First-principles data

aqueous cleavage of the Si-H bond of Si(CH3)3-H (a cluster model of hydrogen-rich SiC or SiCO) by water, direct reaction in pure water with 3 more waters included explicitly, no intermediate adduct
functional: r²SCAN-D4/SMD//B3LYP-D4
remark: this method missed its lab check; the change with temperature is unreliable
log10 of the Eyring rate constant per bond (s⁻¹) in pure water at 80 °C: -10.8
log10 of the Eyring rate constant per bond (s⁻¹) in pure water at 160 °C: -7.5

the aqueous cleavage of the In-O bond of In(OH)F(H2O)-OIn(OH)2(H2O) (a cluster model of In2O3) by HF2⁻, 3 further explicit waters, etchant at 1 mol/L, a path on which the metal first binds the new group
functional: ωB97M-V/SMD//B3LYP-D4
remark: this method missed its lab check; the change with temperature is unreliable; the metal has fewer neighbors than in many solids, so may react far more easily than its film; the metal may hold too few waters; ωB97M-V's barriers on metals are below measured ones; forms with a further bridge, which can be much lower, were left out
common logarithm of the transition-state theory (TST) rate per bond per second in 1 molar etchant at 80 °C: 6.7